Task: estimate the r2SCAN+rVV10 result for Y adatom on a free-standing graphene sheet with a C monovacancy edged by 3 N dopants, one on each rim site (at the energy maximum along the penetration reaction coordinate) (remark: the highest hop lies on one face, not in the crossing).
Answer: energy penalty for distorting the sheet 6.73 eV

Task: estimate the r2SCAN+rVV10 result for one Ni atom on free-standing nanoporous graphene with a F-terminated one-ring pore (6 C atoms removed, 6 rim atoms each bonded to one F) (at the energy maximum along the penetration reaction coordinate).
Answer: energy penalty for distorting the sheet 2.65 eV